Computed values

r2SCAN meta-GGA predicts that Nb₁₄WRh [Cmmm] has a volume-specific absorption cross-section σ_abs/V of a small sphere in H₂O (400–700 nm) of 12 μm²/μm³ and a volume-specific absorption cross-section σ_abs/V of a small sphere in H₂O (700–1350 nm) of 3.5 μm²/μm³.

r²SCAN+rVV10 predicts that Rb₂SnCl₆ [Fm3̄m] has a band gap pressure coefficient of -86.4 meV/GPa, a calculated V(dE_g/dV) of 1.58 eV, a calculated volume deformation potential of the minimum direct band gap of 1.58 eV and an incompressibility K of 18.2 GPa.